DFT results

Interstitial F next to interstitial F in wurtzite GaN (space group P63mc) (charge -1, spin 1/2, about Cs symmetry, nucleus: Ga with 4 N at 1.92 to 1.95 Å, 4.02 Å from the atom with the most spin, mean of 2 alike) was studied in PBEsol on HSE06 geometries, where its quadrupole coupling eQVzz/h of ⁶⁹Ga equals -4.36 MHz and its net spin on the atom (in its Voronoi cell) equals 0.002 electrons.